DFT results

According to HSE06 hybrid DFT, GaRhSe3 in P21/m has a computed layer band gap of 1.60 eV.
According to r2SCAN+rVV10, Y2BiGaS6 in P21/m, #11 has a computed layer band gap of 0.88 eV and a computed layer band gap with spin-orbit coupling of 0.78 eV.
At the r2SCAN+rVV10 level, Sr6AgN in C2/m, #12 shows a computed layer band gap of 0.00 eV.
At the r2SCAN+rVV10 level, InSeF in C2/m, #12 shows a computed layer band gap of 2.25 eV and a computed layer least direct gap of 2.28 eV.